We ran vdW-DF-C09 on the LiTaIrAl(110) surface (space group F-43m, #216) (film 19.4 angstroms in thickness) and found that its calculated band gap is 0.0 eV.